Simulation summary

harmonic transition-state theory on r²SCAN+rVV10//rev-vdW-DF2 gives the reaction NH3* → NH2* + H* on Ir(111) precovered with 13.6 F per nm² (1.03 nm² cell) (remark: the same calculation in rev-vdW-DF2 missed its lab check on clean surfaces' barriers; any barrier to entering the layer is left out) a log10 of the reaction probability per collision from the gas (300 °C, if the layer doesn't block it) of 0.0.
harmonic transition-state theory on rev-vdW-DF2 gives the reaction MoCp(CO)2(NO)* → MoCp(CO)(NO)* + CO* on Mo(110) precovered with 11.4 H per nm² (simulation cell of 1.75 nm² in the surface plane) (remark: this method missed its lab check on clean surfaces' barriers; the barrier may be too high, as the path starts above the reactants' lowest state; may be too fast, as any rise to the separated fragments isn't counted) a log10 of the reaction probability per collision from the gas (300 °C, if the layer doesn't block it) of 0.0.
harmonic transition-state theory on rev-vdW-DF2 predicts that *BH3 → *BH2 + *H on Rh(111) predosed with chlorine to 4.0 atoms nm⁻² (simulation cell of 1.01 nm² in the surface plane) (remark: this method missed its lab check on clean surfaces' barriers; any barrier to entering the layer is left out) has a log10 of the reaction probability per collision from the gas (300 °C, if the layer doesn't block it) of 0.0.
harmonic transition-state theory on RPBE//rev-vdW-DF2 gives NH3* → NH2* + H* on Ru(0001) already carrying 9.8 × 10¹⁴ CH/cm² (simulation cell of 1.02 nm² in the surface plane) (remark: the barrier may be too high, as the path starts above the reactants' lowest state; any barrier to entering the layer is left out) a log10 of the reaction probability per collision from the gas (300 °C, if the layer doesn't block it) of -10.9.
harmonic transition-state theory on optB88-vdW//rev-vdW-DF2 predicts that the reaction HN(CH3)2* → N(CH3)2* + H* on Si-terminated tetragonal MoSi2(112) precovered with 2.4 N(CH3)2 per nm² (simulation cell of 1.24 nm² in the surface plane) (remark: the same calculation in rev-vdW-DF2 missed its lab check on clean surfaces' barriers; any barrier to entering the layer is left out) has a log10 of the reaction probability per collision from the gas (300 °C, if the layer doesn't block it) of -1.0.
harmonic transition-state theory on rev-vdW-DF2 gives the reaction Cu(iPr-amd)* → Cu* + iPr-amd* on Al-terminated θ-CuAl2(001) precovered with 21.9 Cu per nm² (1.83 nm² cell, iPr-amd: N,N'-diisopropylacetamidinate) (remark: this method missed its lab check on clean surfaces' barriers; the saddle has no imaginary mode on a rigid slab; the surface itself rearranges; counts from the reactant's rearranged layer; the layer is metastable; may be too fast, as any rise to the separated fragments isn't counted) a log10 of the reaction probability per collision from the gas (300 °C) of 0.0.
harmonic transition-state theory on r²SCAN+rVV10//rev-vdW-DF2 predicts that the reaction Al(CH3CH(CH2)CH3)3* → Al(CH3CH(CH2)CH3)2* + CH3CH(CH2)CH3* on Al/Ni-terminated NiAl(110) precovered with 3.0 (Cp) per nm² (simulation cell of 1.64 nm² in the surface plane) (remark: the same calculation in rev-vdW-DF2 missed its lab check on clean surfaces' barriers; the barrier may be too high, as the path starts above the reactants' lowest state; the saddle has no imaginary mode on a rigid slab; may be too fast, as any rise to the separated fragments isn't counted) has a log10 of the reaction probability per collision from the gas (300 °C, if the layer doesn't block it) of -14.9.